Calculated properties

InGaZnO4 in the amorphous phase, Zn atom (bonded to 5 O; 2.29 Å from the defect) at interstitial H (charge +1; as a hydroxyl; nearest metals Zn at 2.3 Å, Ga at 2.5 Å, Zn at 2.6 Å, Ga at 2.7 Å and Zn at 3.4 Å) / HSE06 on r2SCAN geometries (remark: such values missed their lab check; a learned potential made the glass) / ⁶⁷Zn C_Q 14.2 MHz